Q: What does PBEsol give for Ni8Ga in I4/mmm?
A: The lowest optical phonon frequency at Γ (imaginary shown as negative) is 167.2 cm^-1.

Q: What does HSE06 give for K2ThCu2S4 in C2/m (at 1.5 GPa)?
A: The lowest optical phonon frequency at Γ (imaginary shown as negative) is 75.79 cm^-1.